DFT results

| crystal | space group | system | method | calculated Eg [eV] |
|---|---|---|---|---|
| Al2AsGaP2 | P3m1, trigonal | under 1.5 GPa pressure | HSE06 hybrid DFT | 2.07 |